Within PBEsol+DMFT, the neutral antimony vacancy in Fe1 Pd5 Sb1 in P4/mmm (28-atom cell) is found to have a highest long-lived on-site d-electron moment in the paramagnetic (PM) phase of 3.025 μ_B and a largest instantaneous d-shell magnetic moment of 3.121 μ_B.

Within PBEsol+DMFT, a substitutional manganese impurity at the hafnium site in rock salt HfN in Fm-3m (6.25% Mn) is found to have a highest long-lived on-site d-electron moment in the paramagnetic (PM) phase of 4.552 μ_B and a largest instantaneous d-shell magnetic moment of 4.604 μ_B.